HfF4(100) carrying one additional HfF4 formula unit, reaction Hf* + 4 F* + 2 Hhfac(g) → HfF2(hfac)2(g) + 2 HF(g) at the added Hf atom (originally bonded to 6 F), surface unit cell of 1.52 nm² | ωB97M-V//r2SCAN+rVV10 (remark: r2SCAN+rVV10 missed its lab check on which materials etch) | overall ΔE per removed atom: 1.53 eV
bulk AlF3 (space group R-3c), etch reaction AlF3(s) + TMEDA(g) → AlF3(TMEDA)(g) (TMEDA = tetramethylethylenediamine) | HSE06-D3(BJ)//r2SCAN+rVV10 (remark: only r2SCAN+rVV10 has a lab check's verdict) | overall ΔE per removed atom: 1.02 eV
fluorinated α-Al2O3(0001) with 10.2×10¹⁴ F/cm², reaction Al* + 3 F* + 3 SiH4(g) → Al vacancy + AlH3(g) + 3 SiH3F(g) at a top Al atom (originally bonded to 3 F and 3 O), restructured surface, 1.37 nm² supercell | HSE06-D3(BJ)//r2SCAN+rVV10 (remark: r2SCAN+rVV10 missed its lab check on which materials etch; the starting site has a lower form; the surface has many rebuilt forms, and lower ones may exist) | overall ΔE per removed atom: 6.35 eV